According to EAM (force field), hcp Au in P63/mmc (started as hcp) has an energy relative to the face-centred cubic (fcc) structure of 9.54 meV per atom.
At the RPA@r2SCAN level, Pt in I4/mmm shows an energy relative to the face-centred cubic (fcc) structure of 37.78 meV per atom.
According to BEEF-vdW, hcp Pb in P63/mmc (started as C2/m) (remark: doubtful) has an energy relative to the face-centred cubic (fcc) structure of 12.30 meV per atom.
According to r2SCAN+rVV10, dhcp palladium has an energy relative to the face-centred cubic (fcc) structure of 15.47 meV per atom.